Computed values

crystal; space group; system; method; remark; result
MgZn₂S₂Te; Imm2; (010) surface, 10.2 Å thin film; HSE12; -; calculated smallest direct gap 2.430 eV
double perovskite MgLa₂ZrO₆; -; (010) surface, 11.5 Å thin film; r²SCAN; -; ionization potential 5.76 eV
Cd₆HgSe₇; R3m; Zn dopant on a Cd site (site 4 of 6), site fraction 1/18; LDA; -; calculated electronic gap between occupied and empty levels 0.000 eV
In₄Al₂NP₅; Pm; -; HSEsol; -; "calculated widest band gap in the vicinity of the Fermi level 0.383 eV; calculated electronic gap between occupied and empty levels 0.383 eV"
MoPt₂; Immm; (001) surface, 16.5 Å thin film; LDA; -; mean density of states in a window of roughly ±0.2 eV centred on EF 0.764 states/eV per atom
Ni₉Ga₂As; P4/mmm; neutral vacant Ni site (site 4 of 4), 48-atom supercell; optPBE-vdW; -; "mean density of states in a window of roughly ±0.4 eV centred on EF 0.927 states/eV per atom; spin polarization near EF -6.24 %; total magnetic moment per cell 2.037 μB; largest on-site spin moment 0.115 μB"
V₂Te₃; -; Bi dopant on a Te site (site 1 of 3) in a sheet, 16.7% Bi substitution; GGA-PBEsol; -; mean density of states in a window of roughly ±0.4 eV centred on EF 0.624 states/eV per atom
TiHf₄NbC₆; P3m1; neutral Nb-on-Ti antisite, vs. pure elements, 48 atoms/cell; HSE06; doubtful: it includes the strain energy of another functional's geometry; formation enthalpy 0.12 eV
LaBiO4; I41/a; -; HSE06; -; E_f -2.03 eV per atom
ThPtAl; P31m; -; HSE06; -; mean density of states in a window of roughly ±0.4 eV centred on EF 0.367 states/eV per atom
MgHfPt14; P4/mmm; -; r²SCAN+SOC; -; mean density of states in a window of roughly ±0.4 eV centred on EF 0.954 states/eV per atom
Ta₄ReWMn₂; Pmm2; -; GGA-PBEsol; -; "polycrystalline longitudinal sound velocity 5.074 km/s; transverse elastic wave velocity in the polycrystal 2.679 km/s; elastic-constant Debye temperature TD 360.4 K"
Ag₂ZnGeTe₄; I-42m; neutral vacant Zn site, vs. pure elements, 32 atoms/cell; GGA-PBEsol; -; formation enthalpy 1.27 eV
Si3CGe2; P3m1; Sb substituting for Ge (site 1 of 2), 1 in 8; r²SCAN; -; mean density of states in a window of roughly ±0.4 eV centred on EF 0.148 states/eV per atom
SrAg2In5; Immm; -; PET-MAD-S 1.6 (machine-learned potential); -; frequency of the lowest Γ-point optical mode (negative values denote imaginary frequencies) 39.35 1/cm
Mo₃Al₈; C2/m; Sn dopant on an Al site (site 2 of 4), site fraction 1/24; SG4; -; mean density of states in a window of roughly ±0.4 eV centred on EF 0.231 states/eV per atom
δ-Pd2Al3; P-3m1; W substituting for Pd, 1 in 18; optB86b-vdW; -; mean density of states in a window of roughly ±0.4 eV centred on EF 0.326 states/eV per atom
Mo₃VS₅Se₃; P3m1; neutral Se interstitial, 36-atom supercell; PBEsol+DMFT; -; "maximum dynamically screened moment of a d shell in the paramagnetic state 0.494 μB; max. instantaneous d moment 1.848 μB"
Pb4SSe3; P21/m; -; HSE06; -; "cell parameter a 8.651 angstrom; lattice constant b 4.324 angstrom; c lattice constant 12.27 angstrom"
Ru₃Rh₂CoAl₆; Immm; (001) surface, 12.5 Å thin film; r²SCAN; -; surface formation energy 2.38 J m-2
BaCuBi; P-6m2; (11-20) surface, 11.6 Å thin film; r²SCAN+SOC; -; ionization potential 3.12 eV
NaAgTeI₆; R3; -; rVV10; -; bulk elastic modulus 18 GPa
TaRhCuGa; F-43m; (110) surface, 4.3 Å thin film; r²SCAN; -; calculated VBM–CBM gap 0.00 eV
Zr₈C₄O₃; C2/m; neutral H at an interstitial site, 30-atom supercell; LDA; -; mean density of states in a window of roughly ±0.4 eV centred on EF 0.354 states/eV per atom